First-principles data

compound, symmetry, theory, calculated E_g [eV]
K2Ba2Te2O9, P-3m1, hybrid DFT (HSE06), 1.17
Li2Si2O5, C2, hybrid DFT (HSE06), 6.69
Li2CuAlP2, I-42d, hybrid DFT (HSE06), 1.54
TlPbF3, Pnma, hybrid DFT (HSE06), 4.49
LaFe2Rh2, I4/mmm, DFT-PBE, 0.00
Li3CuI4, P-43m, hybrid DFT (HSE06), 4.20
ThMn2AsN, Cmcm, hybrid DFT (HSE06), 0.00
IrVO4, Pnc2, hybrid DFT (HSE06), 0.46
RbVN2, I-42d, hybrid DFT (HSE06), 1.39
N2IO6Br, C2, hybrid DFT (HSE06), 3.57
Rb2NbSCl5, I4mm, r2SCANh, 2.87
RbMgSb, P-6m2, hybrid DFT (HSE06), 1.36